Calculated properties

We ran PBEsol on ZnMg3Se4 in I-42m and found that its volumetric mass density is 3.745 g/cm3, its ⟨dNN⟩ is 2.496 angstrom, its a-axis length is 5.866 angstrom, its length of lattice vector c is 11.71 angstrom and its Mg–neighbour distance averaged over the 4 closest atoms is 2.567 angstrom.